Calculated properties

SrSiO3 [Pm-3m], Mo substituting for Sr, 1 in 7
functional: DFT-HSE06
remark: doubtful
computed widest gap in the density of states around EF: 2.022 eV

orthorhombic Mg2ZnSSe2 [Cmc21], Te_{Se} defect, 1/16 substitution
functional: B1WC
computed widest gap in the density of states around EF: 3.354 eV
computed ε(lowest unoccupied) − ε(highest occupied): 3.354 eV

monoclinic InGaSe3 [P21/m], Cd_{In} defect, 1/8 substitution
functional: HSE06+D3(BJ)
remark: doubtful: the k-mesh, or the interpolation on it, may be too coarse
computed widest gap in the density of states around EF: 1.367 eV

InAl5N6 [P3m1], neutral N vacancy (site 1 of 6), 48-atom cell
functional: DFT-PBEsol
remark: doubtful
computed widest gap in the density of states around EF: 1.333 eV